We ran r2SCAN+rVV10 on a sheet of InGaSe2 (P6_3mc) (number of layers: 3) (remark: doubtful) and found that its E_vac − E_CBM is 4.22 eV. We ran GGA-PBE on HfMn5As4 (Cm) (remark: doubtful: it includes the strain energy of another functional's geometry) and found that its enthalpy of formation is -0.29 eV/atom. We ran r2SCAN+rVV10 on a sheet of ZnPS3 (C2/m) (number of layers: 2) and found that its E_vac − E_CBM is 3.63 eV. When SnSSe (P3m1) (under -1.2% of biaxial strain in the (0001) plane) is calculated with PBE+D3(BJ), the cell parameter a is 3.710 Å and the unit cell dimension c is 5.956 Å. We ran SevenNet-0 (machine-learned potential) on the MoSi2-type CuZr2(001) surface (22.1 Å thick film) and found that its γ_surf is 1.79 J/m^2. We ran DFT-LDA on Pd2Ni3 (C2/m) and found that its magnetic moment per atom is 0.51 μB per atom. When MoSeTe (Pmn2_1) is calculated with PET-MAD-S 1.6+D3(BJ) (machine-learned potential), the lowest zone-center optical phonon frequency (negative if imaginary) is 12.39 cm⁻¹. We ran DFT-LDA on the Pb2SSe(11-20) surface (R-3m) (4.3 Å thick film) and found that its E_vac − E_VBM is 5.06 eV. We ran PBEsol+D3(BJ) on the (110) surface of SrCaPCl (P4/mmm) (12.1 Å film) and found that its E_vac − E_CBM is 2.70 eV. When the BiSi2TaO8(100) surface (I-4m2) (6.9 Å thick film) is calculated with HSE06@PBE, the E_vac − E_VBM is 7.58 eV. When SrCuNiAs2 (I-4m2) is calculated with AM05, the density of states N(E) averaged over approximately EF ± 0.2 eV is 0.380 states/eV per atom. We ran AM05 on the In2TeSe(110) surface (P4/mmm) (9.2 Å thick film) and found that its work function φ is 4.28 eV. We ran PBE+D3(BJ) on a neutral Se vacancy (V_Se) (next to 3 W) in WMoSe4 (P-6m2) (24-atom supercell at +0.75% equibiaxial strain parallel to (0001), pure elements as reservoirs) and found that its formation enthalpy is 3.34 eV. We ran PET-MAD-S 1.6 (machine-learned potential) on a neutral Zr-on-Sn antisite defect (Zr_Sn) in Zr6AlSn (Pm-3) (32-atom cell, μi = μi(pure element)) and found that its formation enthalpy is 2.06 eV. We ran SevenNet-l3i5 (machine-learned potential) on a sheet of PdTaNbS6 (Cm) (1-layer) (remark: doubtful: it includes the strain energy of another functional's geometry) and found that its enthalpy of formation is -0.81 eV/atom. When Sc at the Y position (Sc_Y) in elpasolite Rb2NaYF6 (1 of 4 replaced) is calculated with PET-OMat-S (machine-learned potential), the substitutional energy is 0.21 eV. We ran MACE-MPA-0 (machine-learned potential) on Ga3Al3As5Sb (P3m1) and found that its enthalpy of formation is -0.35 eV/atom. We ran GGA-PBE on Sb at the S position (Sb_S) in PtSTe (P3m1) (doped with 25% antimony) and found that its density of states N(E) averaged over approximately EF ± 0.4 eV is 0.301 states/eV per atom. We ran optB88-vdW on a sheet of MnBi2Te4 (R-3m) (1-layer) and found that its largest local magnetic moment (spin contribution) is 4.278 μB. We ran MACE-MPA-0+D3(BJ) (machine-learned potential) on Al5In3O12 (P1) and found that its average volume per atom is 9.6 A^3/atom. When Li9PN2 (R-3m) is calculated with PET-OMAD-S+D3(BJ) (machine-learned potential), the enthalpy of formation is -0.47 eV/atom. We ran PBEsol+D3+SOC on the GaP(0001) surface (R-3m) (6.3 Å thick film) and found that its E_vac − E_VBM is 4.62 eV. In the lab, GaP (F-43m) shows an ionisation energy of 6.01 eV. When Zn substituting for Ga (site 3 of 4) in Ga4Se3S (P3m1) (1 in 16) is calculated with PBE+D3(BJ), the cell parameter a is 3.757 Å, the unit cell dimension c is 15.37 Å, the average distance from the impurity site to the 4 nearest atoms is 2.431 Å and the volume change per atom is -1.454 %. We ran GGA-PBE on the (100) surface of NiPt (C2/m) (4.4 Å film) and found that its density of states N(E) averaged over approximately EF ± 0.2 eV is 1.799 states/eV per atom, its spin polarization around the Fermi energy is -67.13 % and its largest local magnetic moment (spin contribution) is 0.915 μB.